First-principles data

1. 4H-SiC, complex formed by C-site Cl and F at an interstitial site, 4H, charge state +1, S = 1/2, C(h) site, approx. C1 symmetry: PBEsol on HSE06 geometries total net spin on carbon atoms 0.27 electrons, total net spin on chlorine atoms 0.03 electrons, total net spin on fluorine atoms 0.01 electrons, total net spin on silicon atoms 0.70 electrons
2. C [Fd-3m], O on C's site next to S on C's site, charge +1, spin 1/2, about Cs symmetry: DD-PBE0 on HSE06 geometries total net spin on carbon atoms 0.89 electrons, total net spin on oxygen atoms 0.09 electrons, total net spin on sulfur atoms 0.02 electrons
3. β-Si3N4, complex formed by Si-site C and Si-site Ti, q = +1, S = 1/2, approximately C1 symmetry: r2SCAN on HSE06 geometries total net spin on carbon atoms 0.00 electrons, total net spin on nitrogen atoms 0.99 electrons, total net spin on silicon atoms 0.01 electrons, total net spin on titanium atoms 0.00 electrons